formula & space group & case & functional & remark & result \\
\hline
surface reaction SiF$_3$_ads → SiF$_2$_ads + F_ads on single-crystal Rh(211) & - & - & RPBE//rev-vdW-DF2 & - & activation energy from the adsorbed reactant 0.98 eV \\
amorphous InGaZnO$_4$ cooled from the melt at 3 K/ps & - & In atom (bonded to 5 O at 2.04 to 2.27 Å), defect-free, quenched sample 1 & r²SCAN & such values missed their lab check, which had only other elements; a learned potential made the glass & ¹¹⁵In quadrupolar coupling constant C_Q 191 MHz; electric field gradient asymmetry parameter 0.50 \\
reaction Ru(C2H5)Cp(CO)2* + O* → Ru(C2H5)(CO)2* + cyclo[CH(O)CHCHCHCH]* on Ru(0001) & - & - & harmonic transition-state theory on rev-vdW-DF2 & this method missed its lab check on barriers; only an estimate, as no saddle converged & log10 of the forward rate constant in s⁻¹ at 200 °C, per site at unit coverages -3.9; log10 of the forward rate constant in s⁻¹ at 300 °C, per site at unit coverages -0.7; log10 of the forward rate constant in s⁻¹ at 400 °C, per site at unit coverages 1.6; log10 of the reverse reaction rate per site in s⁻¹ at unit coverages and 300 °C -0.1 \\
amorphous In-Ga-O with In:Ga = 1:2 & - & O atom (bonded to 2 In and 1 Ga; 3.60 Å from the defect) at an O vacancy (charge 0; the missing O was bonded to 2 In and 2 Ga; nearest metals Ga at 1.5 Å, In at 1.9 Å, In at 2.3 Å, Ga at 2.5 Å and Ga at 3.4 Å) & r²SCAN & such values missed their lab check; a learned potential made the glass & oxygen-17 quadrupolar coupling C_Q 3.92 MHz; electric field gradient asymmetry parameter 0.60 \\
(100) surface of Si$_{0.5}$Ge$_{0.5}$ in the 2×1 reconstruction with one H at each end of every dimer & - & etch step (*Si)Si(OH)3 + H2O(g) + H2O(g) → *SiH + H2O(g) + Si(OH)4(g) (H2O breaking the last Si-Si back bond, with a second H2O as the proton's relay; once the site has reacted with 2 H2O), at the Si that starts bonded to O at 1.63, O at 1.64, O at 1.65 and Si at 2.36 Å, whose 2.36 Å bond breaks, 1.22 nm² cell & RPBE//r2SCAN+rVV10 & r2SCAN+rVV10 missed its lab check on barriers; one random arrangement of the alloy & reaction barrier measured from the adsorbed initial state 1.03 eV; transition state energy E$_{TS}$ referenced to the free reactants 0.63 eV \\
wurtzite-structure AlN with 6.25% cation-site occupancy by zirconium and 2.08% charge-compensating metal-site vacancies & - & (0001) film at -1% biaxial strain, one quasi-random Al44Zr3N48 cell, single domain & DFT-LDA & not checked against measurements & e$_{33}$ 2.13 C/m2; e$_{31}$ -0.74 C/m2; e$_{15}$ -0.40 C/m2; e$_{31}$,eff of a substrate-clamped thin film -1.52 C/m2 \\
appearance of I⁺ from gaseous MoCl$_2$I under electron impact (co-products: MoCl$_2$ + 2 e⁻) & - & - & CCSD(T)//ωB97X-D3(BJ) & not checked against measurements; includes a large, rough spin-orbit shift & thermochemical onset at 0 K 12.86 eV \\
amorphous SiO2 with 4.1 OH per nm² & - & reaction O-H* + Ta(NtBu)(NMe2)3 → O-Ta(NtBu)(NMe2)2* + HNMe2 (Ta(NtBu)(NMe2)3 = (tert-butylimido)tris(dimethylamido)tantalum), 1.45 nm² cell & r2SCAN+rVV10 & this method missed its lab check on barriers; a lower path may exist; one patch of a glass that a learned potential made; the saddle may be that of another motion; the slab has a lower form & energy barrier with respect to the adsorbed state 0.16 eV; ΔE$_{TS}$ (vs. separated reactants) -1.24 eV \\
Si(100)-(2×1), with one NH2 and one H on each dimer, and every NH2 on the same side of the row & - & Cl atom (no bond to the surface; accepting 2 H bonds from N) of reacted HCl (split into Cl (with no bond to the surface) and H (on N)), coverage 0.85 per nm² & r2SCAN ΔSCF on r2SCAN+rVV10 geometries & not checked against measurements; other products may be lower & chemical shift ΔE$_b$ of the chlorine 2p3/2 binding energy relative to chlorine bonded to hydrogen in HCl vapour -6.20 eV; initial-state term of ΔE$_B$(Cl 2p3/2) relative to Cl attached to H in HCl gas -2.95 eV; screening contribution to the Cl 2p3/2 binding energy shift with respect to Cl bound to H in gaseous HCl -3.25 eV \\
reaction 3 MoO2Br2(g) + 4 CO(g) → Mo(s) + 2 MoOBr3(g) + 4 CO2(g) & - & - & RPBE//rev-vdW-DF2 & this method missed its lab check, putting depositions too far uphill & electronic reaction energy ΔE$_r$ -2.00 eV; reaction Gibbs energy at 200 °C with all gaseous species at partial pressures of 1 bar -0.85 eV; reaction Gibbs energy at 300 °C with all gaseous species at partial pressures of 1 bar -0.67 eV; reaction Gibbs energy at 400 °C with all gaseous species at partial pressures of 1 bar -0.49 eV \\
monoclinic hafnia & P2$_1$/c & vacancy–In defect pair (V$_{O}$–In$_{Hf}$), charge +1, on the O site with 3 Hf at 2.04 to 2.14 Å & r²SCAN & such values missed their lab check & O 1s BE shift vs. defect-free bulk in the initial-state approximation (single atom 3.1 Å from the defect centre, 2nd highest in value of 3 environments at this distance) 0.24 eV; initial-state O 1s core-level binding-energy shift relative to the perfect crystal (single atom 3.1 Å from the defect center, highest value among 3 inequivalent sites at that distance) 0.41 eV; initial-state O 1s ΔBE referenced to the defect-free host (1 atom, distance to defect center 3.2 Å, algebraic minimum over 2 nonequivalent sites at that distance) -0.08 eV; O 1s BE(defective) − BE(pristine), initial state only, single atom, higher-valued of 2 kinds of site at 3.2 Å from the defect centre 0.76 eV; initial-state O 1s core-level binding energy shift relative to the pristine crystal for an atom 3.3 Å from the defect center 0.23 eV; initial-state O 1s core-level binding energy shift relative to the pristine crystal for an atom 4.1 Å from the defect center 0.18 eV \\
In-Ga-Zn oxide (amorphous, 3:1:1 metal atomic ratio) & - & In atom (bonded to 5 O; to 6 O without the defect; 3.54 Å from the defect) at an O vacancy (charge +2; the missing O was bonded to 2 In, 1 Ga and 1 Zn; nearest metals Zn at 2.1 Å, In at 2.5 Å, In at 2.5 Å, Ga at 2.7 Å and In at 3.5 Å) & HSE06 on r2SCAN geometries & such values missed their lab check, which had only other elements; a learned potential made the glass; includes a lasting rearrangement of the glass & ¹¹⁵In quadrupolar coupling constant C_Q -177 MHz \\
zinc-blende InP & F-43m & vacancy of P, in its lowest form at each charge & HSE & - & defect level E(+1/-1) − E$_v$, hydrostatic strain with ΔV/V₀ = -1.5% 1.005 eV; defect level E(+1/-1) − E$_v$, hydrostatic strain with ΔV/V₀ = +1.5% 1.116 eV; thermodynamic transition level +1/-1 above the valence band edge for -2% biaxial strain on (001), in the most stable defect orientation 0.784 eV; thermodynamic transition level +1/-1 above the valence band edge for +2% biaxial strain on (001), in the most stable defect orientation 0.949 eV; (+1/-1) charge transition level above the VBM at -1% strain under uniaxial stress along [110], most favorable defect orientation 0.980 eV; (+1/-1) charge transition level above the VBM at +1% strain under uniaxial stress along [110], most favorable defect orientation 1.038 eV \\
amorphous HfO$_2$/amorphous Al$_2$O$_3$ heterostructure & - & Al atom (bonded to 3 O at 1.78 to 1.83 Å and 1 Hf at 3.04 Å; 1.6 Å from the defect's centre; 0.2 Å into the amorphous HfO2 from the interface) at an O vacancy (charge 0; 1.7 Å into the amorphous HfO2 from the interface) in a stack & HSE06 ΔSCF & atoms' shifts narrowly missed their lab check; one small model of the interface; the frozen core made Al's shifts 12% off in test molecules; the band offset between the layers probably has the wrong sign & Al 2p core-electron binding energy shift (ΔCEBE), zeroed at the interior average of the amorphous Al$_2$O$_3$ film without the defect -0.74 eV \\
aqueous conversion of [Hg(H2O)6]²⁺ (octahedral, singlet) to [Hg(H2O)7]²⁺ (capped octahedral, singlet) & - & balanced by liquid water & ωB97M-V/SMD//B3LYP-D4 with no outer waters & not checked against measurements & standard Gibbs energy change (ΔG°, 25 °C) 3.3 kJ mol⁻¹ \\
3C-silicon carbide & - & C-site O (O$_{C}$), in its lowest form at each charge & HSE & not checked against measurements & minimum principal component of the elastic dipole tensor for q = 0 (positive = expansive) -3.3 eV; second-largest principal component of the elastic dipole tensor for charge state 0 (positive if the defect expands the lattice) -3.3 eV; largest eigenvalue of the defect force-dipole tensor at charge 0 (positive when the defect expands the lattice) 8.7 eV \\
the bcc W(110) / 12.3 Cl atoms per nm² / bcc W(110) junction & - & listed from the bottom up, close-packed rows parallel & RPBE & the same calculation in r2SCAN missed its lab check; an idealized interface; a small or negative work is unsure; a lower structure may exist & interface-stack work of separation, weakest plane -0.03 J/m2 \\
Cu (copper) & Fm$\bar{3}$m & decohesion at a (111) layer of interstitial boron atoms, 4.52 B per nm² or 1 per 4 primitive cells of the plane, neutral cell, cut between atomic planes 2.06 Å apart & RPBE on rescaled r2SCAN geometries & not checked against measurements & change in rigid work of separation per B atom relative to the pure crystal 0.80 eV; rigid-block cohesive strength estimated at the separation of maximum traction in r2SCAN 20.4 GPa; relative change in maximum cleavage stress with respect to the pristine crystal, estimated at the separation where the r²SCAN traction peaks 17.5 % \\
Ti2GaN & P63/mmc & r2SCAN structure & r2SCAN with spin–orbit coupling + Boltzmann transport with a constant mean free path & the same calculation in r2SCAN missed its lab check & Hall carrier density at 295 K from the absolute value of the average Hall coefficient 2.04 ×10²² cm⁻³; Hall mobility at 295 K normalized to a 1 nm mean free path 1.98 cm²/Vs \\
the gas-phase protolysis TiI4 + (CH3)3CNH2 → Ti((CH3)3CNH)I3 + HI & - & - & transition-state theory with Eckart tunneling on ωB97M-V//ωB97X-D3(BJ) & this method missed its lab check on rates & log10 of the high-pressure-limit rate constant (cm³ molecule⁻¹ s⁻¹) at 100 °C -21.1; log10 of the high-pressure-limit rate constant (cm³ molecule⁻¹ s⁻¹) at 200 °C -19.8; log10 of the high-pressure-limit rate constant (cm³ molecule⁻¹ s⁻¹) at 300 °C -19.0; log10 of the high-pressure-limit rate constant (cm³ molecule⁻¹ s⁻¹) at 400 °C -18.3 \\
isolated neutral He–Na atom pair & - & lowest electronic state found, relative to the separate atoms & scalar-relativistic LDA & not checked against measurements & interatomic potential at 2 Å 0.254 eV; interatomic potential at 2.2 Å 0.168 eV; interatomic potential at 2.4 Å 0.115 eV; interatomic potential at 2.6 Å 0.078 eV; interatomic potential at 2.8 Å 0.051 eV; interatomic potential at 3 Å 0.032 eV \\
aqueous conversion of [Co(NH3)5(H2O)]²⁺ (octahedral, quartet) to [Co(NH3)5]²⁺ (trigonal bipyramidal, quartet) & - & balanced by liquid water & r2SCAN-D4/SMD//B3LYP-D4 with no outer waters & not checked against measurements & standard Gibbs energy change (ΔG°, 25 °C) 10.1 kJ mol⁻¹ \\
surface reaction NH$_2$(ad) → NH(ad) + H(ad) on the Si termination of tetragonal MoSi$_2$(112) in the presence of preadsorbed Si (16.9 atoms per nm²) & - & 1.24 nm² cell & harmonic transition-state theory on optB88-vdW//rev-vdW-DF2 & the same calculation in rev-vdW-DF2 missed its lab check on clean surfaces' barriers; the surface itself rearranges; the layer rearranges into a lower form than its reference; the layer has a lower arrangement that the search missed; may be too fast, as any rise to the separated fragments isn't counted & log10 of the reverse reaction rate per site in s⁻¹ at unit coverages and 300 °C -5.6 \\
gaseous BMe2(OH2)⁺ & - & singlet, cation of: aquadimethylboron & ωB97X-D3(BJ) & - & stockholder (Hirshfeld) charge on B 0.31 e; Hirshfeld fragment charge per coordinated methyl group 0.07 e; Hirshfeld charge on the aqua ligand 0.55 e \\